Computed values

Within HSE06-D3(BJ)//r2SCAN+rVV10, the ligand transfer F* + SiHCl(CH3)2 → Cl* + SiHF(CH3)2, which hands Cl to a top La atom (originally bonded to 9 F) on LaF3(0001) (simulation cell with a 1.33 nm² cross-section parallel to the surface) (remark: not checked against measurements; includes a rearrangement after desorption) is found to have an E_des(product) of -0.16 eV.

The reaction O-H* + AlEt3 → O-AlEt2* + C2H6 (first ligand exchange) on amorphous Ta2O5 with an areal OH density of 4.7 groups/nm² (cell cross-section 1.27 nm² parallel to the surface) was studied in RPBE//r2SCAN+rVV10 (remark: not checked against measurements; includes a rearrangement after desorption; one patch of a glass that a learned potential made), where its energy required to desorb the gaseous product equals -0.96 eV.

Within RPBE//r2SCAN+rVV10, the etch step (*N)2(*NH)Si(NH2) + H2O(g) → (*N)2(*NH)Si(OH) + NH3(g) (H2O replacing NH2) on a-Si3N4 surface at coverages of 4.3 nm⁻² for NH2 and 4.3 nm⁻² for NH (initial coordination shell of the reacting Si: 4 N at 1.71, 1.71, 1.81 and 1.85 Å, scissile bond 1.71 Å, supercell area 1.16 nm²) (remark: not checked against measurements; a better way to the gas may need less; its edge-sharing tetrahedra may be unusually reactive; one patch of a glass that a learned potential made; one site of one small amorphous model; other bonds change too; the surface is metastable, as it has a lower form) is found to have an E_des of the gaseous product of 0.17 eV.

The etch step (*NH)2(*O)SiF + HF(g) + HF(g) → (*NH)(*O)SiF2···*NH2 + HF(g) (HF adding across the Si-N back bond, with a second HF as the proton's relay; NH in place of two of the site's O neighbours) on hydroxylated (101) surface of α-cristobalite SiO2 with 4.9 single silanol groups nm⁻² (simulation cell with a 1.63 nm² cross-section parallel to the surface) was studied in ωB97M-V//r2SCAN+rVV10 with a CCSD(T) cluster correction (remark: not checked against measurements; a better way to the gas may need less), where its E_des(product) equals 0.59 eV.